Crystal & Symmetry & Functional & B$_0$ [GPa] \\
\hline
Co$_4$SiSb$_2$ & P6$_3$/mmc & r2SCAN & 143 \\
Sr$_3$SnNb$_8$O$_{24}$ & P$\bar{1}$ & r2SCAN & 107 \\
Hg$_2$In$_8$SnSe$_3$S$_{13}$ & R3m & r²SCAN+rVV10 & 64 \\
Cs$_2$CuPdI$_5$ & P4/mmm & r2SCAN & 17 \\